## fluorinated wz-ZnO(101̄0), 11.9 F nm⁻², ligand transfer F* + Al(C2H5)3 → C2H5* + AlF(C2H5)2, which hands C2H5 to a top Zn atom (originally bonded to 4 F and 1 O), cell area 1.34 nm²
HSE06-D3(BJ)//r2SCAN+rVV10 results
remark: not checked against measurements; its electronic state is in doubt; the surface is metastable, as it has a lower form
reaction energy from the separated reactants to the adsorbed products, before desorption: -2.22 eV
desorption energy (E_des) of the gas-phase product: 1.71 eV

## the Σ5 (310)[001] symmetric tilt grain boundary in rock-salt TiN
DFT (r2SCAN) results
largest interstitial void radius, measured to the nearest nucleus: 2.10 Å

## wurtzite AlN with 6.25% Mg on the cation sublattice compensated by V_N on 2.08% of N sites, fully relaxed, single Al₄₅Mg₃N₄₇ SQS
r2SCAN+rVV10 results
volumetric mass density: 3.183 g cm⁻³
effective polar-mode frequency perpendicular to the c-axis: 658 cm⁻¹
effective polar optical phonon frequency parallel to the c axis: 603 cm⁻¹

## gaseous MoCl5(NHMe2), name: pentachloro(dimethylamine)molybdenum
ωB97X-D3(BJ) results
highest Hirshfeld spin population among the chlorine atoms: 0.05
Hirshfeld spin population on the dimethylamine ligand: 0

## product complex for the gas-phase abstraction reaction WCl₆ + CH₃ → WCl₅ + CH₃Cl, multiplicity: doublet
ωB97X-D3(BJ) results
W–Cl distance (bond broken in the reaction): 2.67 Å
Mayer bond order of the W–Cl bond broken in the reaction: 0.37
C-Cl bond distance (bond that forms during the reaction): 1.78 Å
Mayer bond order of the new C–Cl bond made by the reaction: 0.91

## m-HfO₂, N dopant on an O site complexed with a N dopant on an O site, charge +1, spin 1/2, on the O site with 3 Hf at a mean 2.08 Å and the O site with 3 Hf at a mean 2.08 Å, about C1 symmetry, nucleus: Hf with 6 O at 2.06 to 2.27 Å and 1 N at 2.20 Å, 3.01 Å from the atom with the most spin
hybrid DFT (HSE06) results
remark: the isotropic part lacks core polarization
smallest-magnitude principal value of the ¹⁷⁷Hf hyperfine tensor: 82.7 MHz
principal component of A(¹⁷⁷Hf) with the second-largest magnitude: 83.0 MHz
principal component of A(¹⁷⁷Hf) with the largest absolute value: 99.9 MHz

## Gd-doped m-ZrO₂ (P21/c), 12.5 cat% Gd, with 3.12% compensating O vacancies, on a (111) polar-phase template at +2% epitaxial strain, in its own energetically favored orientation, one Zr₂₈Gd₄O₆₂ quasirandom configuration
r2SCAN+rVV10 results
volume/cation: 34.97 Å³
mean in-plane stress (tensile positive): -1.2 GPa

## t-Hf₀.₅Zr₀.₅O₂:Al (P42/nmc) with 6.25% Al on the cation sublattice and 1.56% charge-compensating V_O on the O sublattice, on a (111) polar-phase template at +1% epitaxial strain, in its own energetically favored orientation, one Hf₁₅Zr₁₅Al₂O₆₃ quasirandom configuration
DFT (LDA) results
remark: the same calculation in r2SCAN+rVV10 missed its lab check; the tetragonal cell is distorted, and is tetragonal only on average
energy referenced to the polar Pca21 film: 10.8 meV per formula unit

## aqueous Si(OH)₂F-OSiH₃ + HF reaction (Si–O cleavage, SiO₂ cluster model), associative pathway, 3 additional explicit waters, etchant concentration 1 mol/L
r2SCAN-D4/SMD//B3LYP-D4 results
remark: this method missed its lab check; in ωB97M-V/SMD it lies below a neighboring minimum, so is no barrier from that side
Gibbs free energy of the second transition state (H transfer) relative to the separated reactants at 25 °C: 25.1 kJ mol⁻¹

## free-standing monolayer GeSe (puckered)
r2SCAN+rVV10 with spin–orbit coupling results
theoretical bandgap: 1.57 eV

## monoclinic P21/c Hf₀.₅Zr₀.₅O₂ doped with 3.12% C on the cation sites, fully relaxed, single Zr₁₆Hf₁₅CO₆₄ SQS
r2SCAN+rVV10 results
CN_eff(O): 3.3
mean O bond length: 2.091 Å

## monoclinic O₂Zr (P2₁/c, no. 14), W dopant on a Zr site, net charge +2 e
DFT (r2SCAN) results
remark: such values missed their lab check
O 1s binding energy shift from the defect-free crystal in the initial-state approximation, for one atom 1.9 Å from the defect centre (lower value of 2 site types at this distance): 1.22 eV
initial-state O 1s core-level binding energy shift relative to the pristine crystal for an atom 1.9 Å from the defect center (higher value of 2 inequivalent site types at that distance): 1.60 eV
O 1s BE shift vs. the defect-free crystal in the initial-state approximation (single atom 2.0 Å from the defect centre, 3rd highest in value of 3 environments at this distance): 0.91 eV
O 1s BE shift vs. defect-free bulk in the initial-state approximation (single atom 2.0 Å from the defect centre, 2nd highest in value of 3 environments at this distance): 1.03 eV
initial-state O 1s BE shift vs. pristine bulk (one atom at 2.0 Å from the defect center, highest-valued of 3 distinct environments there): 1.10 eV
O 1s binding energy shift from the defect-free crystal in the initial-state approximation, for one atom 2.2 Å from the defect centre (lower value of 2 site types at this distance): 0.51 eV

## amorphous SiO2 with 4.1 F per nm², etch step (*O)SiF3 + HCl(g) → *OH + SiClF3(g) (HCl breaking the last Si-O back bond; once the site has reacted with 1 HF), at the Si that starts bonded to F at 1.56, F at 1.57, F at 1.57 and O at 1.61 Å, whose 1.61 Å bond breaks, 1.45 nm² cell
r2SCAN+rVV10 results
remark: one patch of a glass that a learned potential made; one site of one small amorphous model; the surface is metastable, as it has a lower form
length of the newly formed O–H bond in the product: 0.97 Å

## near-interface regular Hf–O bond, a-HfO₂ on a-SiO₂, 2.1 Å into the amorphous HfO2 from interface 1, total charge 0, reaction: among the atoms of Hf-O + H2O, a step that breaks Hf-O, Hf-O, Hf-O and O-H and forms Hf-O, Hf-O, Hf-O, Hf-O, Hf-O and O-H
DFT (r2SCAN) results
remark: one path at one site in one model; not checked against measurements
IS energy referenced to the separated reactants, neutral site and gas-phase H₂O: -0.45 eV
EFS − E(site⁰) − E(H₂O, gas): 1.01 eV

## gas-phase reaction Rh(CH2CHCHCH2)Cp → Rh(CH2CHCHCH)Cp + H
PBE0-D3(BJ) results
remark: not checked against measurements
ΔHr(T = 298 K): 397.0 kJ mol⁻¹
entropy change of the reaction at 298 K and 1 bar: 136 J/(mol K)

## HCOOH* → CHOH* + O* on Rh(211)
r2SCAN+rVV10//rev-vdW-DF2 results
remark: the same calculation in rev-vdW-DF2 missed its lab check; the slab's lower magnetic state isn't used
reaction barrier measured from the adsorbed reactant: 0.94 eV
TS energy vs. gas-phase reactant: -0.26 eV